| Compound | Space group | Case | Functional | Largest local spin magnetic moment μ_spin [μB] |
|---|---|---|---|---|
| CuF3 | C2/m | -2.4% biaxial strain in the (001) plane | mTASK | 1.123 |
| AgInMnTe3 | P1 | biaxially strained by -3% in the (100) plane | WC | 4.149 |